DFT results

formula  space group  theory  remark  volume [Å³ per atom]
Y3Fe2Zn  P4/mmm  HISS  doubtful  23.3